Simulation summary

When the band of the rock of CH3 bonded to Mo and Si (mixed with the rock of CH3 bonded to Si; the highest in wavenumber of 3 such; one mode per cell) at the reacting site before the step Cl* + SiMe3* → SiMe3Cl (earlier: SiMe3Cl dissociates at its bond to Cl) on pristine Mo(110) (cell area 1.1 nm²) is calculated with DFT-PBEsol (remark: such values missed their lab check in r2SCAN+rVV10), the vibrational frequency in the harmonic approximation is 825 cm-1.
When the band of the rock of CH3 bonded to O (mixed with the O-C stretch of CH3 bonded to O; 2 modes per cell) at the reacting site after the step Si-H* + Hf(MeCp)2Me(OMe) → Si-Hf(MeCp)2(OMe)* + CH4 on Si(100)-(2×1):H with one H bonded to each Si of every dimer (cell area 1.2 nm²) is calculated with rev-vdW-DF2 (remark: the product may have lower forms), the intensity-weighted mean harmonic frequency is 1145 cm-1.
When an interstitial H atom (H(i)) in quartz-type GeO2 (charge +1, C1 symmetry, local vibrational mode: the 2nd highest of 3, a bend or wag of H across its bond to O) is calculated with HSE06 at r2SCAN's lattice, the vibrational frequency in the harmonic approximation is 1269 cm-1.
When the band of the C-C stretch of CH3 bonded to C (one mode per cell) at the reacting site after the step O-SiMe3* + AlMe2(OiPr) → O-AlMe(OiPr)* + SiMe4 (earlier: SiMe3(NMe2) binds at O-H and loses NMe2 as HNMe2) on hydroxylated (101) face of α-cristobalite SiO2 with 4.9 OH nm⁻² present as single silanols (cell area 1.6 nm²) is calculated with r2SCAN+rVV10 (remark: such values missed their lab check in r2SCAN+rVV10; the product may have lower forms), the vibrational frequency in the harmonic approximation is 867 cm-1.
We ran r2SCAN+rVV10 on the band of the skeletal bend at C bonded to three C and Ru (the 2nd highest in wavenumber of 4 such; one mode per cell) at the reacting site after the step Ru(EtCp)2 → C14H17Ru* + H* (Ru(EtCp)2 dissociates at a C-H bond of an ethyl's CH3) on Ir(111), with a quarter layer of O in fcc hollows (2×2) (cell area 1.0 nm²) (remark: such values missed their lab check in r2SCAN+rVV10; the product may have lower forms) and found that its vibrational frequency in the harmonic approximation is 656 cm-1.
When a gain peak (mostly the bend of NH bonded to two Hf and Si) in the infrared difference spectrum (after less before, reacting groups only, field normal to the surface, 20 cm-1 line width) of the step N-H* + SiMe3(NMe2) → N-SiMe3* + HNMe2 on aminated monoclinic HfO2(001) with 3.8 bridging NH2 and 3.8 bridging OH per nm² (cell area 1.1 nm²) is calculated with r2SCAN+rVV10 (remark: such values missed their lab check in r2SCAN+rVV10; the product may have lower forms), the vibrational frequency in the harmonic approximation is 1133 cm-1.
When a P–vacancy defect pair (P(N)–V(N)) in GaN (charge -1, Cs symmetry, local vibrational mode: the 2nd highest of 3, in a phonon gap) is calculated with RPBE at r2SCAN's lattice (remark: its lab check passed, but had no case like this), the vibrational frequency in the harmonic approximation is 435 cm-1.
We ran DFT-PBEsol on the band of the skeletal bend at N bonded to two C and two Ru (mixed with the Ru-C stretch of CH2 bonded to N and Ru; one mode per cell) at the reacting site after the step NMe2* → MeN=CH2* + H* (earlier: NMe2 is adsorbed alone) on pristine Ru(0001) (cell area 1.0 nm²) (remark: such values missed their lab check in r2SCAN+rVV10; the product may have lower forms) and found that its vibrational frequency in the harmonic approximation is 566 cm-1.